Computed values

| Crystal | Space group | Case | Functional | Result |
|---|---|---|---|---|
| NbMoN2 | P-3m1 | -2% uniaxial strain along [0001] | TPSS | electronic DOS in a window of about ±0.2 eV centered on the Fermi energy 0.378 states/eV per atom |
| GeSiO4 | Cmmm, no. 65 | - | PBEsol | hole eff. mass (directional harmonic avg.) 1.293 m0 |